* 180° wall between polar domains on the (31-40) plane of wurtzite MgS, an IDB* broken by a kink at every 3.5 cells, which steps forward by shifting these kinks along: r²SCAN (remark: not checked against measurements) wall energy 92.6 mJ/m², areal energy barrier for rigid domain-wall motion by one step 50.2 mJ/m², polarization change from one side of the DW to the other 108.9 μC cm⁻²
* the 180° domain wall on (10-10) in wurtzite ZnS, the zigzag inversion boundary IDB*: RPA@r2SCAN on r2SCAN+rVV10 geometries (remark: not checked against measurements; in a short cell, with convergence untested) wall energy 169 mJ/m², areal energy barrier for rigid domain-wall motion by one step 244.0 mJ/m²
* the 180° domain wall on (10-10) in R3c LiTaO3, the X wall, at -2% biaxial strain across the polar axis: r²SCAN (remark: not checked against measurements) wall energy 107.1 mJ/m², areal energy barrier for rigid domain-wall motion by one step 21.6 mJ/m², polarization change from one side of the DW to the other 131.5 μC cm⁻²
* 180° wall between polar domains on the (10-10) plane of wurtzite Al<sub>0.500</sub>Ga<sub>0.500</sub>N, inversion boundary IDB* with zigzag structure, one sample of random alloy disorder on 216 sites: PBEsol on r2SCAN+rVV10 geometries (remark: not checked against measurements) wall energy 291 mJ/m², average barrier to domain-wall displacement by one step with the wall constrained to stay planar 515 mJ/m²